Formula	Symmetry	Functional	net magnetization [μB per atom]
UFe2Ge2	I4/mmm	r²SCAN	0.50